| Crystal | Symmetry | System | Functional | Remark | Vacuum work function [eV] |
|---|---|---|---|---|---|
| Rh | Fm-3m | (7 5 -1) surface, unreconstructed, vicinal to (110) | r2SCAN+rVV10 on rescaled PBEsol geometries | not checked against measurements; run without spin, though a magnetic state lies lower | 4.66 |